Simulation summary

Formula  Space group  Method  Maximum thickness-shear electromechanical coupling coefficient k² [%]  Largest effective e$_{31}$ of a substrate-clamped film [C m⁻²]  Maximum piezoelectric energy-harvesting figure of merit (FOM) [GPa]
GaInZnTe$_4$  I$\bar{4}$, #82  r2SCAN+rVV10 and r2SCAN  0.5  0.11  0.13